DFT results

Within DFT-PBEsol, a single Mo adatom on the Mo_0.75Co_0.25 surface alloy on Mo(110) (alloyed in the top layer only) (remark: the added element's arrangement is assumed) is found to have a nearest-neighbour distance to Mo at the saddle point for the most facile hop of 2.25 angstrom, an adatom height at the transition state of the easiest hop, relative to the clean surface's outermost atom of 1.78 angstrom, a net Bader charge at the saddle point of the lowest-energy hopping path of -0.03 e and a magnitude of the Hirshfeld atomic spin population N↑ − N↓ of the adatom at the easiest hop's saddle point of 0.02 μB.